{"formula": "Pd4CuAg", "sg": "No. 12", "case": "on the lattice of Pd4CuIn", "xc": "PBEsol+DMFT", "largest lasting moment of a d shell in the paramagnet [μB]": 0.085, "largest instantaneous moment of a d shell [μB]": 0.634, "mass enhancement of the quasiparticles": 1.115}
{"formula": "MnCo2Ga3", "sg": "No. 123", "case": "at 8 GPa", "xc": "PBEsol+DMFT", "largest lasting moment of a d shell in the paramagnet [μB]": 2.130, "largest instantaneous moment of a d shell [μB]": 2.694}
{"formula": "TaTiVHfS8", "sg": "No. 10", "xc": "PBEsol+DMFT", "largest lasting moment of a d shell in the paramagnet [μB]": 1.696, "largest instantaneous moment of a d shell [μB]": 2.272, "mass enhancement of the quasiparticles": 2.952}
{"formula": "CrSn2", "sg": "No. 180", "case": "+1.5% biaxial strain in the (0001) plane, other dimensions held", "xc": "PBEsol+DMFT", "largest lasting moment of a d shell in the paramagnet [μB]": 3.557, "largest instantaneous moment of a d shell [μB]": 3.794}
{"formula": "MoPt3", "sg": "No. 221", "xc": "PBEsol+DMFT", "largest lasting moment of a d shell in the paramagnet [μB]": 0.768, "largest instantaneous moment of a d shell [μB]": 1.968, "mass enhancement of the quasiparticles": 1.358}
{"formula": "RhCo2Ni", "sg": "No. 25", "xc": "PBEsol+DMFT", "largest lasting moment of a d shell in the paramagnet [μB]": 0.906, "largest instantaneous moment of a d shell [μB]": 1.672, "mass enhancement of the quasiparticles": 2.193}
{"formula": "Ta2W9Mo", "sg": "P-3m1", "case": "-1.6% biaxial strain in the (11-20) plane", "xc": "PBEsol+DMFT", "largest lasting moment of a d shell in the paramagnet [μB]": 0.056, "largest instantaneous moment of a d shell [μB]": 1.709, "mass enhancement of the quasiparticles": 1.006}
{"formula": "Ba2CoAuN", "sg": "No. 123", "case": "+0.5% biaxial strain in the (001) plane", "xc": "PBEsol+DMFT", "largest lasting moment of a d shell in the paramagnet [μB]": 1.188, "largest instantaneous moment of a d shell [μB]": 1.848, "mass enhancement of the quasiparticles": 3.031}
{"formula": "Hf4CoGa", "sg": "No. 124", "xc": "PBEsol+DMFT", "largest lasting moment of a d shell in the paramagnet [μB]": 0.130, "largest instantaneous moment of a d shell [μB]": 1.433, "mass enhancement of the quasiparticles": 1.046}
{"formula": "Hf2CrMn", "sg": "No. 225", "case": "-2% uniaxial strain along [111]", "xc": "PBEsol+DMFT", "largest lasting moment of a d shell in the paramagnet [μB]": 1.803, "largest instantaneous moment of a d shell [μB]": 2.544, "mass enhancement of the quasiparticles": 2.589}
{"formula": "ScMnAl", "sg": "No. 74", "xc": "PBEsol+DMFT", "largest lasting moment of a d shell in the paramagnet [μB]": 1.565, "largest instantaneous moment of a d shell [μB]": 2.516, "mass enhancement of the quasiparticles": 2.363}
{"formula": "W2V2S5Te3", "sg": "Pm", "case": "-2.25% biaxial strain in the (100) plane, other dimensions held", "xc": "PBEsol+DMFT", "largest lasting moment of a d shell in the paramagnet [μB]": 0.423, "largest instantaneous moment of a d shell [μB]": 1.874, "mass enhancement of the quasiparticles": 1.244}